Q: What does DD-r2SCAN give for Hg on Hf's site in monoclinic HfO2 (space group P21/c) (in its lowest form at each charge) (remark: not checked against measurements)?
A: The relaxation volume (charge 0) is 9.6 Å³, the slope of the formation energy with tensile biaxial strain in the (001) plane (charge 0) is -226 meV/% and the slope of the formation energy with tensile strain under uniaxial stress along [100] (charge 0) is -101 meV/%.

Task: estimate the hybrid DFT (HSE06) result for the complex formed by Mg substituting for Ga and interstitial H (Mg_Ga–H_i) in monoclinic Ga2O3 (energetically preferred configuration in each charge state) (remark: not checked against measurements).
Answer: relaxation volume (charge 0) 4.4 Å³, slope of the formation energy with tensile biaxial strain in the (001) plane (charge 0) -90 meV/% and slope of the formation energy with tensile strain under uniaxial stress along [100] (charge 0) -43 meV/%

Q: What does DFT (r2SCAN) give for Re substituting for Si (ReSi) in CoSi (space group P213)?
A: The relaxation volume (216-site supercell) is 6.1 Å³, the distance from the defect atom to the nearest Co atom is 2.39 Å, the displacement of the Re defect atom from the center of its site is 0.09 Å and the Bader charge of the Re defect atom is 0.18 e.

Task: estimate the DFT (r2SCAN) result for interstitial Mn (Mn_i) in bixbyite In2O3 (space group Ia-3) (lowest-energy structure on the migration pathway) (remark: depends on the cell's size; a rival form or path lies close; not checked against measurements).
Answer: relaxation volume (charge +3, Fermi level at the valence band top) 12.8 Å³ and relaxation volume (charge +3, Fermi level at the conduction band bottom) 29.0 Å³

Q: What does DFT (r2SCAN) give for a Zr vacancy (VZr) in Al3Zr4 (space group P6/mmm) (Wyckoff multiplicity 2, site symmetry -6m2)?
A: The relaxation volume (112-site supercell) is -3.9 Å³.

Q: What does DD-r2SCAN give for a substitutional Y dopant (YSi) in Si (energetically preferred configuration in each charge state)?
A: The relaxation volume (charge -1, Fermi level at the valence band top) is 9.7 Å³, the relaxation volume (charge -1, Fermi level at the conduction band bottom) is 12.5 Å³, the slope of the formation energy with tensile biaxial strain in the (001) plane (charge -1, Fermi level at the valence band top) is -76 meV/%, the slope of the formation energy with tensile strain under uniaxial stress along [110] (charge -1, Fermi level at the valence band top, minimum over orientations) is -43 meV/% and the slope of the formation energy with tensile strain under uniaxial stress along [110] (charge -1, Fermi level at the valence band top, maximum over orientations) is -28 meV/%.

Q: What does DFT (r2SCAN) give for off-center Cl on Al's site in Pd2Al3 (space group P-3m1) (the 2d Al site)?
A: The relaxation volume (180-site supercell) is 9.4 Å³, the distance from the defect atom to the nearest Pd atom is 2.39 Å, the displacement of the Cl defect atom from the center of its site is 0.91 Å and the Bader charge of the Cl defect atom is -0.76 e.

Task: estimate the DFT (r2SCAN) result for interstitial Pt (Pt_i) in NiSi2 (space group Fm-3m) (remark: the real crystal may never be dilute in its defects).
Answer: relaxation volume (192-site supercell) 18.1 Å³, distance from the defect atom to the nearest Si atom 2.51 Å and Bader charge of the Pt defect atom -1.10 e

Q: What does hybrid DFT (HSE06) give for the complex formed by a substitutional C dopant and interstitial O (C_Ge–O_i) in Ge (energetically preferred configuration in each charge state)?
A: The relaxation volume (charge 0) is -15.2 Å³, the slope of the formation energy with tensile biaxial strain in the (001) plane (charge 0, minimum over orientations) is 71 meV/%, the slope of the formation energy with tensile biaxial strain in the (001) plane (charge 0, maximum over orientations) is 98 meV/%, the slope of the formation energy with tensile strain under uniaxial stress along [110] (charge 0, minimum over orientations) is -5 meV/% and the slope of the formation energy with tensile strain under uniaxial stress along [110] (charge 0, maximum over orientations) is 84 meV/%.

Task: estimate the hybrid DFT (HSE06) result for Pb substituting for Ga (PbGa) in GaN (energetically preferred configuration in each charge state) (remark: not checked against measurements).
Answer: relaxation volume (charge 0) 13.2 Å³, slope of the formation energy with tensile biaxial strain in the (001) plane (charge 0) -238 meV/% and slope of the formation energy with tensile strain under uniaxial stress along [100] (charge 0) -81 meV/%

Task: estimate the hybrid DFT (HSE06) result for interstitial N (N_i) in monoclinic ZrO2 (lowest-energy structure on the migration pathway) (remark: not checked against measurements).
Answer: relaxation volume (charge +3, Fermi level at the valence band top) 8.8 Å³ and relaxation volume (charge +3, Fermi level at the conduction band bottom) 7.1 Å³

Task: estimate the DFT (r2SCAN) result for a substitutional Nb dopant (NbRh) in Rh (space group Fm-3m).
Answer: relaxation volume (216-site supercell) 3.6 Å³, distance from the defect atom to the nearest Rh atom 2.69 Å and Bader charge of the Nb defect atom 1.52 e